{"compound": "tetragonal BeS", "space_group": "P42/mnm", "system": "+1% uniaxial strain along [001]", "method": "DD-r2SCANH", "calculated bandgap energy [eV]": 4.92, "observed": "unstrained BeS (F-43m): band gap = 5.5 eV"}
{"compound": "tetragonal NTa", "space_group": "I41md", "system": "+2.4% biaxial strain in the (001) plane, other dimensions held", "method": "HSEsol", "calculated bandgap energy [eV]": 1.04, "observed": "unstrained NTa (ε, hexagonal, P-62m): band gap = 0 eV (a metal, no gap)"}
{"compound": "orthorhombic Co6Ga3NbTa2", "space_group": "Immm", "method": "hybrid DFT (HSE06)", "calculated bandgap energy [eV]": 0.00}
{"compound": "tetragonal Nb3PtRh2", "space_group": "P4/mmm", "method": "r2SCAN+SOC", "calculated bandgap energy [eV]": 0.00}